Calculated properties

## HfO₂/SiO₂/strained-Si₀.₇₅Ge₀.₂₅(001) stack (Si in-plane lattice parameter), added O atom (bonded to 1 H at 0.96 Å and 1 Si at 1.66 Å with an angle of 117°; 0.8 Å into the amorphous SiO2 from the Si0.75Ge0.25/SiO2 interface at the channel's lower face) at a Si dangling bond (backed by two Ge and one Si) with added OH (charge 0; 0.3 Å into the amorphous SiO2 from the Si0.75Ge0.25/SiO2 interface at the channel's lower face) in a stack
HSE06 results
remark: one small model of the interface; the alloy is an ordered stand-in
ground-state IAO charge of O: -0.80 e

## amorphous Al2O3 on amorphous In3GaZn2O8, O atom (bonded to 2 Zn at 1.92 to 2.20 Å and 2 In at 2.19 Å; 2.5 Å from the defect's centre; 3.2 Å into the amorphous In3GaZn2O8 from the interface) at an O vacancy (charge +2; 5.2 Å into the amorphous In3GaZn2O8 from the interface) in a stack
HSE06 results
remark: one small model of the interface; includes a wider rearrangement of the stack
ground-state IAO charge of O: -1.05 e

## amorphous InGaZnO₄ capped with amorphous Al₂O₃, O atom (bonded to 1 Ga at 1.89 Å and 2 In at 2.06 to 2.12 Å; 4.4 Å from the defect's centre; 4.4 Å into the amorphous InGaZnO4 from the interface) at C on O's site with added H (charge +5; 2.7 Å into the amorphous InGaZnO4 from the interface) in a stack
HSE06 results
remark: one small model of the interface; includes a wider rearrangement of the stack; atoms move off their sites
ground-state IAO charge of O: -0.82 e

## Al₂O₃ layer on the (0001) surface of GaN, O atom (bonded to 2 Al at 1.94 to 1.96 Å and 2 Ga at 2.01 to 2.07 Å; 4.4 Å from the defect's centre; 0.8 Å into the amorphous Al2O3 from the interface at the Ga face (0001) of GaN) at an N vacancy with added 2 F (charge +1; 1.1 Å into the GaN from the interface at the Ga face (0001) of GaN) in a stack
HSE06 results
remark: one small model of the interface; the glass has partly ordered; includes a wider rearrangement of the stack
ground-state IAO charge of O: -0.79 e

## amorphous InGa₃Zn₂O₈ capped with amorphous HfO₂, O atom (bonded to 1 Ga at 1.81 Å and 2 Zn at 1.92 to 1.93 Å; 5.3 Å from the defect's centre; 0.3 Å into the amorphous InGa3Zn2O8 from the interface) at an O vacancy (charge 0; 1.1 Å into the amorphous HfO2 from the interface) in a stack
HSE06 results
remark: one small model of the interface
ground-state IAO charge of O: -1.12 e

## interface model of orthorhombic Hf₀.₅Zr₀.₅O₂(100) on a-SiO₂, O atom (bonded to 2 Si at 1.62 Å with an angle of 116°; 3.7 Å from the defect's centre; 1.7 Å into the amorphous SiO2 from the interface) at an O vacancy (charge +2; 0.6 Å into the amorphous SiO2 from the interface) in a stack
HSE06 results
remark: one small model of the interface; the alloy is an ordered stand-in; includes a wider rearrangement of the stack; atoms move off their sites
ground-state IAO charge of O: -0.90 e

## SiO₂-capped Si₀.₅Ge₀.₅(001) pseudomorphically strained to silicon, O atom (bonded to 2 Si at 1.63 to 1.64 Å with an angle of 132°; 2.5 Å from the defect's centre; 2.8 Å into the amorphous SiO2 from the interface) at an O vacancy (charge 0; 2.7 Å into the amorphous SiO2 from the interface) in a stack
HSE06 results
remark: one small model of the interface; the alloy is an ordered stand-in
ground-state IAO charge of O: -0.92 e

## 4H-SiC(112̄0) with an overlayer of SiO₂, O atom (bonded to 1 C at 1.42 Å and 1 Si at 1.68 Å with an angle of 116°; 1.4 Å from the defect's centre; 0.4 Å into the amorphous SiO2 from the interface) at a Si vacancy (charge +1; spin moment 1 μB; 0.7 Å into the 4H-SiC from the interface) in a stack
HSE06 results
remark: one small model of the interface; includes a wider rearrangement of the stack; atoms move off their sites
ground-state IAO charge of O: -0.62 e

## SiO₂ layer on the (11̄00) surface of GaN, O atom (bonded to 1 H at 0.97 Å, 1 Si at 1.71 Å and 1 Ga at 2.00 Å; 1.7 Å from the defect's centre; 0.9 Å into the amorphous SiO2 from the interface) at a Ga dangling bond (backed by three N) with added H (charge +2; 0.3 Å into the amorphous SiO2 from the interface) in a stack
HSE06 results
remark: one small model of the interface; the passivant doesn't stay bonded at the defect; a bond of the stack has broken; the defect has rebonded away from its first site
ground-state IAO charge of O: -0.72 e

## SiO₂/Si(110) interface, added O atom (bonded to 1 H at 0.97 Å and 1 Si at 1.60 Å with an angle of 120°; 4.8 Å into the amorphous SiO2 from the interface) at a Si dangling bond (backed by three O) with added OH (charge 0; 4.5 Å into the amorphous SiO2 from the interface) in a stack
HSE06 results
remark: one small model of the interface
ground-state IAO charge of O: -0.86 e

## amorphous Al₂O₃ capped with amorphous ZrO₂, O atom (bonded to 3 Zr at 2.03 to 2.19 Å; 2.3 Å from the defect's centre; 1.5 Å into the amorphous ZrO2 from the interface) at an O vacancy (charge 0; 0.1 Å into the amorphous Al2O3 from the interface) in a stack
HSE06 results
remark: one small model of the interface
ground-state IAO charge of O: -0.77 e

## orthorhombic Hf0.5Zr0.5O2(100) on amorphous Al2O3, added O atom (bonded to 3 Al at 1.76 to 1.86 Å; 3.4 Å into the amorphous Al2O3 from the interface) at interstitial O (charge -2; 3.4 Å into the amorphous Al2O3 from the interface) in a stack
HSE06 results
remark: one small model of the interface; the alloy is an ordered stand-in; includes a wider rearrangement of the stack; a lower structure may be missing
ground-state IAO charge of O: -0.91 e